r2SCAN predicts that Ba3V2O7 (No. 139) (spins antiparallel between neighbouring (100) planes) has a ρ_calc of 6.283 g/cm³ and an average nearest-neighbor distance of 2.152 angstrom. HSE06 gives PbCd2Te3 (No. 156) a ρ_calc of 5.773 g/cm³, an average nearest-neighbor distance of 2.887 angstrom, a lattice parameter a of 4.659 angstrom, a cell length c of 24.93 angstrom and an average first-shell bond length around the Te site of 2.914 angstrom.